{"compound": "tetragonal NbFeGe2", "space_group": "P4/nmm", "system": "vanadium on the niobium site, 1 out of 8", "method": "r²SCAN", "density of states within about 0.4 eV of the Fermi energy [states/eV per atom]": 0.360, "electron spin polarization in an energy window around E_F [%]": -31.59, "total magnetic moment per cell [μ_B]": 24.24, "largest on-site spin moment [μ_B]": 2.867}